{"formula": "hexagonal Zr6In2Al", "sg": "P-62m", "xc": "DFT (r2SCAN)", "interband ε2 (3 eV)": 12, "interband ε2 (5 eV)": 6.9}
{"formula": "rhombohedral In3Te", "sg": "R-3m", "xc": "r2SCAN+rVV10", "interband ε2 (0.5 eV)": 40, "interband ε2 (0.75 eV)": 39, "interband ε2 (1 eV)": 47, "interband ε2 (1.25 eV)": 37, "interband ε2 (1.5 eV)": 33, "interband ε2 (2 eV)": 25}
{"formula": "tetragonal Sr2CaPt4Zn3", "sg": "P-4m2", "xc": "DFT (r2SCAN)", "interband ε2 (0.5 eV)": 48, "interband ε2 (0.75 eV)": 52, "interband ε2 (1 eV)": 30, "interband ε2 (1.25 eV)": 22, "interband ε2 (1.5 eV)": 21, "interband ε2 (2 eV)": 15}
{"formula": "ZrSnS2", "sg": "P63/mmc", "xc": "DFT (r2SCAN)", "interband ε2 (0.5 eV)": 11, "interband ε2 (0.75 eV)": 11, "interband ε2 (1 eV)": 18, "interband ε2 (1.25 eV)": 10, "interband ε2 (1.5 eV)": 9.1, "interband ε2 (2 eV)": 7.6}